First-principles data

DFT (PBEsol) run on VPt14Zn (#123), Pd substituting for Pt (site 1 of 5), 1 of 28 replaced finished: substitution energy E_sub = -0.3 eV